DFT results

## Ge3Mn16SbTe8 (C2/m)
r²SCAN results
enthalpy of formation: -0.4 eV/atom

## Ga2Rh3Y (Imma)
r²SCAN results
shear modulus μ: 76 GPa
Young modulus: 195 GPa

## GaNb3S6 (P6_322)
HSE06 results
calculated band gap: 0.0 eV

## B16Co3Er4 (Pmm2), double counting: fixed, bands: r2scan, kelvin: 600, wavelength: 5000
r2SCAN+DMFT at 600 K with a fixed double counting, paramagnetic, from the conductivity under 0.5 eV results
DMFT plasma frequency from the optical conductivity below 0.5 eV: 3.23 eV

## AlFe5S8 (P3m1)
r²SCAN results
ρλ product: 50.5 10⁻¹⁶ Ω m²
resistivity × electron MFP, best axis: 33.7 10⁻¹⁶ Ω m²
net transport spin polarization along the majority-spin direction: 0.00 %

## GaN3Nb4 (P6_3/mmc)
r²SCAN results
bulk modulus K: 247 GPa

## Bi3BrS4 (C2/m), (4 0 -1) surface plane
r²SCAN results
remark: perhaps lowered by a distortion
surface energy: 0.1 J/m²

## AlGeRu2 (Fm-3m)
r²SCAN results
enthalpy of formation: -0.5 eV/atom